* Ti4C2AsSe [P-6m2], on the lattice of Hf4C2AsSe: r2SCAN theoretical band gap 0.00 eV